First-principles data

Task: estimate the r2SCAN result for orthorhombic Pca2_1 HfO2 doped with Sn on 3.12% of the cation sites, with uncompensated vacancies on 3.12% of the O sites (unstressed, a single quasi-random Hf31SnO62 supercell, uniform P reversal in which polar and spacer layers trade places) (remark: not checked against measurements).
Answer: ΔE(reversed − initial), same dopant site occupancy 22.4 meV per formula unit and ferroelectric polarization Ps along c, half of the total reversal 2P_s 47.9 μC cm⁻²